DFT results

paraguanajuatite (bismuth triselenide), (0001) biaxial strain, ε = -2% by GFN1-xTB (tight binding) -> energy difference ΔE with respect to the unstrained lattice 4.944 meV atom⁻¹, mean in-plane stress σ_∥ (positive = tensile) -1.577 GPa
rock-salt boron nitride by LDA -> ΔH_f 0.14 eV per atom [experiment: BN (hexagonal (graphite-like), P63/mmc): formation enthalpy = -254 kJ/mol]
molybdenum monocarbide (P3m1), (0001) biaxial strain, ε = +1.5% by LDA -> lattice strain Δd/d_0 of the (0001) planes -1.281 %
Ti3SrBa2O9 (Pmm2), under uniaxial strain of +1% in the [010] direction by r²SCAN -> calculated band gap E_g 2.24 eV
Sn3HfO8 (C2/m) by GGA-PBEsol -> atomic volume 12.3 Å3/atom
Li2HOI (Pnma), [100]–[010] shear strain: +5.4% by GGA-PBE -> energy difference ΔE with respect to the unstrained lattice 1.018 meV atom⁻¹, shearing stress (τ) 0.305 GPa
zircon (ZrSiO4) by GGA-PBEsol (remark: doubtful) -> electron effective mass m* 3.22 m_0
L12-ordered CuAu3 by r²SCAN -> mean Fermi velocity ⟨v_F⟩ 9.584 10⁵ m/s
beryllium (P63/mmc) by r²SCAN+D3(BJ) -> elastic modulus C33 415.2 GPa, elastic modulus C44 180.2 GPa, isotropic Poisson ratio (VRH) 0.035, longitudinal sound speed in the polycrystalline material 13.64 km/s, transverse wave speed c_T in a polycrystalline solid 9.470 km/s, elastic-constant Debye temperature T_D 1552 K [experiment: C33 = 336.4 GPa (single crystal, 298 K, adiabatic), C44 = 163 GPa (hcp, 298 K), Poisson's ratio = 0.08 (I-70A commercial grade), longitudinal speed of sound = 12720 m/s, or 12.72 km/s (hcp, 293 K), transverse speed of sound = 8880 m/s (293 K), Debye temperature = 1440 K (calorimetric, low-temperature limit)]
ZnNi2Ge (Fm-3m) by PET-OMat-S (machine-learned potential) -> ΔH_f -0.23 eV per atom
ReSSe, nanosheet, at the lattice parameters of WSSe by GGA-PBEsol -> mean density of states in a window of roughly ±0.2 eV centred on E_F 1.100 states/eV per atom
RhRu2 (Immm) by GGA-PBE -> atomic volume 13.9 Å3/atom